B3LYP-D4/C-PCM with no outer waters gives [TiO(H₂P₂O₇)(H₂O)₃](aq) (distorted octahedral, singlet, ligand bound by 2 phosphoryl O, protonated at phosphoryl O ×2; ligand, in any protonation state: pyrophosphate) a bond length from Ti to the ligand's phosphoryl O of 1.976 Å, a bond length from Ti to oxo of 1.630 Å, a shortest bond length from Ti to water of 2.105 Å and a longest bond length from Ti to water of 2.463 Å.